Simulation summary

When Y<sub>5</sub>In<sub>2</sub>O<sub>2</sub> (space group Imma) is calculated with r2SCAN, the resistivity at 300 K of a square wire 8 nm wide in r2SCAN, with any correction for spin-orbit coupling is 89.8 μΩ cm, the Drude lifetime of the electrons at 300 K in r2SCAN, with any correction for spin-orbit coupling is 12.0 fs, the phonon-limited resistivity at 77 K by Ziman's formula in r2SCAN, with any correction for spin-orbit coupling is 20.49 μΩ cm, the plasma energy in r2SCAN, with any correction for spin-orbit coupling is 1.92 eV, the rise of the phonon-limited resistivity with temperature at 300 K in r2SCAN, with any correction for spin-orbit coupling is 0.360 % per K and the ratio of the highest to the lowest resistivity by direction is 2.31.